Calculated properties

| Compound | Space group | System | Method | Ground-state Bader charge of N [e] | Change in N Bader charge relative to the perfect crystal [e] |
|---|---|---|---|---|---|
| β-silicon nitride | P6$_{3}$/m, hexagonal | Re incorporated on the Si sublattice, charge -1, atom: N with 2 Si at 1.66 to 1.67 Å and 1 Re at 1.99 Å, 2.0 Å from the defect | r²SCAN | -2.08 | 0.23 |